Simulation summary

* ordered WSe₁.₅Te₀.₅ in P3m1: WC calculated minimum direct band gap 1.198 eV